Calculated properties

MgZrSn [P4/nmm], (001) surface, 7.8 Å film
functional: TM
work function Φ: 4.17 eV

RuO2 [P42/mnm], (110) surface, 15.8 Å film
functional: WC
work function Φ: 5.35 eV
observed: RuO2 (P42/mnm): work function 5.1 eV

Ni4Pd, (100) surface slab, roughly 7 Å in thickness, a {211} face of the cubic parent, outermost nickel substituted with platinum
functional: DFT-r2SCAN
remark: doubtful
work function Φ: 5.13 eV

Au3Ga6Sr2(10-10) slab [P-62m], 6.8-Å-thick slab
functional: HISS
work function Φ: 3.40 eV

Pd7Ti(100) slab [I4/mmm], 9.7-Å-thick slab
functional: vdW-DF3-opt2
work function Φ: 5.12 eV

Mg2Pd3Zn4 [C2/m], (010) surface, 7.8 Å film
functional: MS-PBEl
work function Φ: 3.98 eV

MnCo2Al [Fm-3m], (110) surface, 9.9 Å film
functional: BEEF-vdW
work function Φ: 4.89 eV

TaPt [P4/mmm], (101) surface, 13.8 Å film
functional: HSE12s
work function Φ: 4.90 eV

OSc6Sn2(111) slab [Fm-3m], 15.3-Å-thick slab
functional: DFT-r2SCAN
work function Φ: 3.84 eV

Ti4VGe3 [I4/mcm], (101) surface, 8.8 Å film
functional: DFT (LDA)
work function Φ: 3.95 eV

Cu2GaMg3Y3(10-10) slab [P-62m], 19.3-Å-thick slab
functional: DFT (LDA)
work function Φ: 3.38 eV

ZrRhAs [P-62m], (10-10) surface, 11.5 Å film
functional: DFT-PBEsol
remark: doubtful: the cell's symmetry or starting geometry may have kept it from a lower structure
work function Φ: 3.56 eV

La5PtZn4(110) slab [P4/mmm], 7.8-Å-thick slab
functional: DFT-HSE06
work function Φ: 3.01 eV

BaYAg2 [P4/mmm], (110) surface, 8.0 Å film
functional: MS-PBEl
work function Φ: 2.46 eV

AgCuLa2, (110) surface slab, thickness ~8 Å, Mg replacing the outermost Ag atoms
functional: DFT-r2SCAN
work function Φ: 3.22 eV

ReB2-type B2Ru(10-10) slab, 10.0-Å-thick slab
functional: DFT (LDA)
work function Φ: 5.23 eV

C40 VSi2 [P6222], (11-20) surface, 7.5 Å film
functional: HISS
work function Φ: 4.50 eV
observed: VSi2 (P6222): work function 3.2 eV (298 K)

Ga2Hf2W(100) slab [P4/mbm], 13.8-Å-thick slab
functional: v2-sregTM
work function Φ: 4.21 eV

TaNb10 [C2/m], (001) surface, 14.1 Å film
functional: DFT-HSE06
work function Φ: 3.60 eV

ZrNbNiP [P21/m], (010) surface, 3.6 Å film
functional: DFT (LDA)
work function Φ: 3.73 eV

Hf2ZrNbN4 [R-3m], (11-20) surface, 7.9 Å film
functional: DFT-PBEsol
work function Φ: 3.47 eV

Al3HfPd4(11-20) slab [R-3m], 4.4-Å-thick slab
functional: DFT-HSE06
work function Φ: 4.47 eV

IrZnZr2(100) slab [P2_1/m], 10.1-Å-thick slab
functional: DFT-PBEsol
work function Φ: 4.25 eV

InLa2Rh2(100) slab [P4/mbm], 3.8-Å-thick slab
functional: DFT-PBEsol
remark: doubtful
work function Φ: 2.58 eV

Ag5Mg4Zn, (110) surface slab, roughly 9 angstroms thick
functional: DFT-HSE06
work function Φ: 4.10 eV

Mo3NbW2(010) slab [Cmmm], 9.5-Å-thick slab
functional: DFT-r2SCAN
work function Φ: 3.88 eV

CuGaY2(110) slab [Fm-3m], 7.4-Å-thick slab
functional: DFT-HSE06
work function Φ: 3.66 eV

TiAuAl, (11-20) film, about 11 Å thick, with Sn for the outermost Al
functional: v2-sregTM
work function Φ: 4.51 eV

Ni4Cu3 [I4/mmm], (100) surface, 4.9 Å film
functional: DFT-r2SCAN
work function Φ: 4.33 eV

Ga2Tb(11-20) slab [P6/mmm], 4.2-Å-thick slab
functional: DFT-PBEsol
work function Φ: 4.04 eV

Mo4Sc3(001) slab [I4/mmm], 12.6-Å-thick slab
functional: DFT-r2SCAN
work function Φ: 3.01 eV

MgRhZr(001) slab [Pnma], 8.2-Å-thick slab
functional: DFT-r2SCAN
work function Φ: 3.43 eV